First-principles data

Within rev-vdW-DF2, C_W in W(110) (site depth 2.2 Å) (relaxed C position: off-site) is found to have a height of C above the clean surface's top atoms of -1.21 Å, a displacement of C from the lattice site of 1.41 Å, a distance from C to the nearest W of 2.08 Å, a Bader charge of C of -1.31 e and a largest displacement of a host atom of 0.42 Å.
Within rev-vdW-DF2, C in place of one Ta atom 4.2 Å below the Si-terminated TaSi2(10-12) surface (C relaxes off the site) (remark: a host atom moved far off its site; metastable, as the impurity lies lower away from the site) is found to have a height of C above the clean surface's top atoms of -2.92 Å, a displacement of C from the lattice site of 1.45 Å, a distance from C to the nearest Si of 1.89 Å, a distance from C to the nearest Ta of 2.04 Å, a Bader charge of C of -2.13 e and a largest displacement of a host atom of 1.26 Å.
Within rev-vdW-DF2, the transition state for inward diffusion of C at NiAl(110) with mixed Al/Ni termination (1.4 C/nm², most stable subsurface site at depth ≤ 2.15 Å ↔ most stable site at depth 2.15–4.3 Å) (remark: a whole plane shifted sideways, so it may depend on the slab's size) is found to have a height of C above the clean surface's top atoms of -2.56 Å, a distance from C to the nearest Ni of 1.87 Å, a distance from C to the nearest Al of 1.95 Å and a Bader charge of C of -1.89 e.
Within rev-vdW-DF2, C in place of one N atom in the top plane of the N-terminated ε-TaN(10-11) surface is found to have a height of C above the clean surface's top atoms of 0.10 Å, a displacement of C from the lattice site of 0.10 Å, a distance from C to the nearest Ta of 2.00 Å, a Bader charge of C of -1.46 e and a largest displacement of a host atom of 0.05 Å.
Within rev-vdW-DF2, the Si-terminated tetragonal WSi2(112) surface with one Si atom at 2.5 Å depth replaced by C is found to have a height of C above the clean surface's top atoms of -2.87 Å, a displacement of C from the lattice site of 0.66 Å, a distance from C to the nearest Si of 1.95 Å, a distance from C to the nearest W of 2.23 Å, a Bader charge of C of -1.68 e and a largest displacement of a host atom of 1.06 Å.
Mo(111) with one top-layer Mo atom replaced by C (relaxed C position: off-site) was studied in rev-vdW-DF2, where its height of C above the clean surface's top atoms equals -0.47 Å, its displacement of C from the lattice site equals 0.97 Å, its distance from C to the nearest Mo equals 2.10 Å, its Bader charge of C equals -1.15 e and its largest displacement of a host atom equals 0.18 Å.
Within rev-vdW-DF2, C in place of one Ti atom 1.1 Å below the Si/Ti-terminated Ti5Si3(0001) surface (C relaxes off the site) is found to have a height of C above the clean surface's top atoms of -1.41 Å, a displacement of C from the lattice site of 1.19 Å, a distance from C to the nearest Si of 1.97 Å, a distance from C to the nearest Ti of 2.15 Å, a Bader charge of C of -2.23 e and a largest displacement of a host atom of 0.80 Å.
Within rev-vdW-DF2, C in place of one Ir atom in the top plane of the stepped Ir(211) surface (C relaxes off the site) is found to have a height of C above the clean surface's top atoms of -0.43 Å, a displacement of C from the lattice site of 1.89 Å, a distance from C to the nearest Ir of 1.96 Å, a Bader charge of C of -0.46 e and a largest displacement of a host atom of 0.09 Å.